vdW-DF-cx gives SrRh2SiGe (I4mm) (remark: doubtful: it includes the strain energy of another functional's geometry) an energy relative to the Cm structure of -4.50 meV/atom. HSE predicts that Ga1 Pd6 Te1 (P4/mmm) has a calculated band gap of 0.00 eV. GGA-PBEsol predicts that Al2 C1 N2 W5 (R-3m) has a formation energy of -0.04 eV/atom. GAM gives Co4 Mo5 Nb1 (P4/mmm) a magnetic moment of 0.83 μB/atom.